Calculated properties

GaAlSb2 (R3m), Zn substituting for Al, 1 in 7 by DFT-LDA -> computed maximum gap around the Fermi energy 0.265 eV, computed energy gap between occupied and unoccupied states 0.000 eV
B2NP (P3m1), neutral N-on-P antisite, 36-atom cell by r²SCAN -> computed maximum gap around the Fermi energy 0.932 eV, computed energy gap between occupied and unoccupied states 0.932 eV
SnSi$_5$C$_6$ (P3m1) by HSE -> computed maximum gap around the Fermi energy 1.568 eV, computed energy gap between occupied and unoccupied states 1.568 eV
ordered Mg$_{0.75}$Zn$_{0.25}$O (P3m1), In$_{Zn}$ defect, 1/4 substitution by r²SCAN -> computed maximum gap around the Fermi energy 2.302 eV, computed energy gap between occupied and unoccupied states 0.000 eV
Ge3BrI5 (P3m1), neutral I vacancy (site 2 of 5), 36-atom cell by rVV10 -> computed maximum gap around the Fermi energy 0.865 eV, computed energy gap between occupied and unoccupied states 0.219 eV
kesterite Cu$_2$ZnSnS$_4$, (001) biaxial strain, ε$_∥$ = -0.8% by HSE (remark: doubtful) -> computed maximum gap around the Fermi energy 1.344 eV
demicheleite-(Br) (BiSBr) (Pnma), Hf$_{Bi}$ defect, 1/8 substitution by r2SCAN+D3(BJ) -> computed maximum gap around the Fermi energy 1.986 eV, computed energy gap between occupied and unoccupied states 0.000 eV [measured: undoped BiSBr (Pnma): optical gap 1.96 eV (optical absorption)]
Na$_2$FBr (R$\bar{3}$m), neutral Na$_{i}$ defect, 52 atoms/cell by GGA-PBE -> computed maximum gap around the Fermi energy 3.173 eV, computed energy gap between occupied and unoccupied states 0.000 eV
Sb$_2$S$_3$ (R$\bar{3}$m), neutral V$_{S}$ defect (3-fold site), 35 atoms/cell by mBJ -> computed maximum gap around the Fermi energy 0.597 eV, computed energy gap between occupied and unoccupied states 0.597 eV [measured: undoped Sb2S3 (orthorhombic): band gap 1.7 eV (0 K, approximate)]
Al3PAs2 (P3m1), neutral P-on-As antisite (site 1 of 2), 54-atom cell by revPBE+D3 -> computed maximum gap around the Fermi energy 1.486 eV, computed energy gap between occupied and unoccupied states 1.486 eV
Hf$_2$CoAuSn$_2$ (R3m) by PW91 -> computed maximum gap around the Fermi energy 0.801 eV, computed energy gap between occupied and unoccupied states 0.801 eV
ZrSnS$_2$Se$_2$ (P3m1) by PBE0 -> computed maximum gap around the Fermi energy 1.489 eV, computed energy gap between occupied and unoccupied states 1.489 eV